Calculated properties

Calculations on a free-standing 1.29 nm thick (100) film of NiAl in Pm-3m (9 atomic layers, both faces Al-terminated, with 6.1 Cl atoms/nm² adsorbed in an ordered layer on the top face, 300 K, current along [011]) with r²SCAN (remark: not checked against measurements) yield a ballistic electrical conductance per unit width with a rigid -0.2 eV shift of the Fermi level of 15.5 G₀/nm, a ballistic electrical conductance per unit width with a rigid -0.1 eV shift of the Fermi level of 14.6 G₀/nm, a ballistic electrical conductance per unit width with a rigid +0.1 eV shift of the Fermi level of 15.8 G₀/nm and a ballistic electrical conductance per unit width with a rigid +0.2 eV shift of the Fermi level of 15.2 G₀/nm.
With RPBE on rescaled r2SCAN geometries, we obtain for a free-standing (110) slab, 1.05 nm thick, of ruthenium aluminide in Pm-3m, #221 (slab of 5 atomic layers, ordered N adlayer (7.9 atoms/nm²) on the top surface, 300 K, transport along [1-10]) (remark: not checked against measurements; functionals differ widely on its moments) a G<sub>ball</sub>/W of 7.39 G₀/nm, a ballistic conductance normalised to cross-sectional area of 0.536 ×10¹⁵ S/m², an area-normalized ballistic conductance relative to bulk of 0.404, a bulk-normalized conductivity (CRTA, same τ as bulk) of 0.196 and a G<sub>bal</sub>/G<sub>bal</sub>,clean along the same crystal direction of 0.591.
With r²SCAN, we obtain for a free-standing (010) slab, 1.85 nm thick, of titanium disilicide in Fddd, #70 (a < b < c setting, 27 atomic planes, Si-terminated top and bottom, as-cut spacing of 0.72 Å to the next Ti plane, 300 K, I ∥ [10-1]) (remark: not checked against measurements) a G<sub>ball</sub>/W of 10.5 G₀/nm, a ballistic conductance normalised to cross-sectional area of 0.439 ×10¹⁵ S/m², an area-normalized ballistic conductance relative to bulk of 0.754 and a bulk-normalized conductivity (CRTA, same τ as bulk) of 0.517.
Calculations on a free-standing (10-10) slab, 0.35 nm thick, of vanadium disilicide in P6<sub>2</sub>22, #180 (atomic layers: 5, termination: Si on both faces, as-cut spacing to next Si layer: 0.64 Å, temperature: 300 K, transport direction: [1-210]) with r²SCAN (remark: not checked against measurements; magnetic here, unlike the bulk, perhaps spuriously; functionals differ widely on its moments) yield a ballistic electrical conductance per unit width with a rigid -0.2 eV shift of the Fermi level of 3.10 G₀/nm, a ballistic electrical conductance per unit width with a rigid -0.1 eV shift of the Fermi level of 2.85 G₀/nm, a ballistic electrical conductance per unit width with a rigid +0.1 eV shift of the Fermi level of 2.66 G₀/nm and a ballistic electrical conductance per unit width with a rigid +0.2 eV shift of the Fermi level of 2.77 G₀/nm.
With PBEsol on rescaled r2SCAN geometries, we obtain for a free-standing 1.71 nm thick (0001) film of Ru in P63/mmc (8 atomic layers, with 7.9 F atoms/nm² adsorbed in an ordered layer on the top face, 300 K, current along [11-20]) (remark: not checked against measurements) a G<sub>ball</sub>/W of 28.8 G₀/nm, a ballistic conductance normalised to cross-sectional area of 1.31 ×10¹⁵ S/m², an area-normalized ballistic conductance relative to bulk of 0.894, a bulk-normalized conductivity (CRTA, same τ as bulk) of 0.680 and a G<sub>bal</sub>/G<sub>bal</sub>,clean along the same crystal direction of 0.852.
Calculations on a free-standing (111) slab, 1.84 nm thick, of cobalt disilicide in Fm-3m, #225 (18 atomic layers, Si termination top and bottom, bulk-truncated d<sub>12</sub>(Si–Co) = 0.77 Å, ordered N adatoms (8.2 nm⁻²) on the top face only, 300 K, I ∥ [10-1]) with PBEsol on rescaled r2SCAN geometries (remark: not checked against measurements) yield a G<sub>ball</sub>/W of 15.2 G₀/nm, a ballistic conductance normalised to cross-sectional area of 0.641 ×10¹⁵ S/m², an area-normalized ballistic conductance relative to bulk of 0.798, a bulk-normalized conductivity (CRTA, same τ as bulk) of 0.592 and a G<sub>bal</sub>/G<sub>bal</sub>,clean along the same crystal direction of 0.790.
With r²SCAN, we obtain for a free-standing (110) slab, 0.57 nm thick, of copper dialuminide in I4/mcm, #140 ([001] transport at 300 K, 5-atomic-layer slab with two Al-terminated surfaces, each cleaved 1.35 Å above the underlying Al layer, top side carrying an ordered Cl adlayer of 4.9 × 10¹⁴ atoms/cm²) (remark: not checked against measurements) a ballistic electrical conductance per unit width with a rigid -0.2 eV shift of the Fermi level of 3.03 G₀/nm, a ballistic electrical conductance per unit width with a rigid -0.1 eV shift of the Fermi level of 3.93 G₀/nm, a ballistic electrical conductance per unit width with a rigid +0.1 eV shift of the Fermi level of 4.17 G₀/nm and a ballistic electrical conductance per unit width with a rigid +0.2 eV shift of the Fermi level of 3.37 G₀/nm.
With PBEsol on rescaled r2SCAN geometries, we obtain for a free-standing (111) slab, 1.11 nm thick, of iridium in Fm-3m, #225 (5 ML, T = 300 K, I ∥ [1-21]) (remark: not checked against measurements) a G<sub>ball</sub>/W of 25.5 G₀/nm, a ballistic conductance normalised to cross-sectional area of 1.79 ×10¹⁵ S/m², an area-normalized ballistic conductance relative to bulk of 0.882 and a bulk-normalized conductivity (CRTA, same τ as bulk) of 0.738.